| compound | symmetry | system | theory | δ(Ir) relative to metallic Ir [mm/s] |
|---|---|---|---|---|
| BaIr3Zn2 | P6/mmm | 193Ir Mössbauer spectrum | DFT-r2SCAN | 0.37 |
| PtIrCaGe2 | I-4m2 | 193Ir Mössbauer spectrum | DFT-r2SCAN | -0.90 |
| IrCuBa2O6 | I4/mmm | 193Ir Mössbauer spectrum | DFT-r2SCAN | 0.61 |
| Ir | R-3m | 193Ir Mössbauer spectrum | DFT-r2SCAN | 0.50 |
| IrV2Ti | P4_2/mmc | 193Ir Mössbauer spectrum | DFT-r2SCAN | 2.29 |
| IrFe2Si | P4mm | 193Ir Mössbauer spectrum | DFT-r2SCAN | -0.28 |
| GaZn2Ir4Zr | P4/mmm | 193Ir Mössbauer spectrum | DFT-r2SCAN | -0.63 |
| Ga3IrTi6 | P2_1/m | 193Ir Mössbauer spectrum | DFT-r2SCAN | 1.76 |